Computed values

* SnWS<sub>3</sub>Se (P3m1, trigonal): LDA (remark: doubtful: it includes the strain energy of another functional's geometry) formation enthalpy -0.53 eV atom⁻¹
* Al<sub>7</sub>Te<sub>10</sub> (R32, rhombohedral), (10-10) plane strained biaxially by +1%: PBEsol (remark: doubtful: the k-points may have missed a band edge, or a crossing of bands) average electron effective mass 0.66 m_0
* t-tellurium, [1-100] axis strained uniaxially by +0.8%: PBEsol wavenumber of the lowest-lying optical phonon at the Brillouin zone centre (negative if imaginary) 79.85 cm^-1
* Mg<sub>3</sub>SbH<sub>3</sub> (Pm-3m, cubic): WC average electron effective mass 0.23 m_0
* WC-type TaC (P-6m2): PBE N(E) within ~0.2 eV of E<sub>F</sub> 0.808 states/eV per atom, mean Fermi velocity ⟨v<sub>F</sub>⟩ 3.742 10⁵ m/s
* In3GaSe4 (I-42m): PET-MAD-S 1.6 (machine-learned potential) wavenumber of the lowest-lying optical phonon at the Brillouin zone centre (negative if imaginary) -35.79 cm^-1
* In2GaAl3N6 (P31m), +2.4% uniaxial strain along [0001]: MACE-MPA-0+D3(BJ) (machine-learned potential) E<sub>strain</sub> 6.969 meV per atom, applied uniaxial stress (σ > 0 for tension) 7.630 GPa
* orthorhombic nickel monosilicide (Pnma, orthorhombic), (001) plane strained biaxially by -1.6%: PBEsol N(E) within ~0.2 eV of E<sub>F</sub> 0.279 states/eV per atom, E<sub>strain</sub> 6.457 meV per atom, mean in-plane stress σ<sub>∥</sub> (positive = tensile) -5.346 GPa
* Sr2CaTi2O7 (I4mm), +0.75% uniaxial strain along [001]: MACE-MPA-0 (machine-learned potential) mean atomic volume 13.0 Å³/atom
* ZrSi<sub>3</sub>O<sub>8</sub> (P-4m2, tetragonal), (001) plane strained biaxially by +3%: rigid-ion Morse (force field) mean atomic volume 20.8 Å³/atom
* TiZrCN (R3m, rhombohedral): AM05 N(E) within ~0.2 eV of E<sub>F</sub> 0.314 states/eV per atom, mean Fermi velocity ⟨v<sub>F</sub>⟩ 6.452 10⁵ m/s
* Cs<sub>2</sub>RbBiF<sub>6</sub> (Fm-3m, cubic): AM05 calculated band-gap energy 4.79 eV
* Sr2HfTiO6 (Pmm2), -1.5% biaxial strain in the (010) plane: r2SCAN+rVV10 (remark: doubtful) average electron effective mass 0.94 m_0
* TiHf2NbSi4 (Pmmm): PBEsol mean atomic volume 15.9 Å³/atom
* SnSiGe2 (Cm): PBEsol formation enthalpy 0.08 eV atom⁻¹
* ZrTiSi<sub>4</sub> (F222, orthorhombic), [010] axis strained uniaxially by +1.6%: PBE cell parameter a 4.962 angstrom, b 8.648 angstrom, length of lattice vector c 8.788 angstrom, D<sub>calc</sub> 4.429 g cm⁻³, average nearest-neighbor distance 2.607 angstrom, shortest Ti–X distance (X in the first shell) 2.638 angstrom